Calculated properties

Ga5InN6 [Cm], uniaxially strained by +1% along [001] by PET-OMAD-S (machine-learned potential) -> E_strain 1.092 meV per atom, applied uniaxial stress (σ > 0 for tension) 2.886 GPa